{"compound": "EuGa", "space_group": "#12", "method": "GGA-PBEsol", "smallest interatomic separation [angstrom]": 2.730}